Simulation summary

Compound, Space group, System, Method, Remark, Result
Al3Co4Sc, "P4/mmm, no. 123", -, r2SCAN, -, density of states within about 0.4 eV of the Fermi energy 0.404 states/eV per atom
SrMgIn3, I-4m2, "(100) surface, 4.7 Å film", PBEsol, doubtful, density of states within about 0.2 eV of the Fermi energy 0.415 states/eV per atom
Zr2Ge, "P31m, no. 157", "V_{Ge}^{×} defect (site 1 of 2), supercell size: 27 atoms", optB88-vdW, -, density of states within about 0.4 eV of the Fermi energy 0.908 states/eV per atom
CdI2-type SiS2, P-3m1, "sheet, 3 layers", HSE06+D3, -, energy of cleavage 0.27 J/m²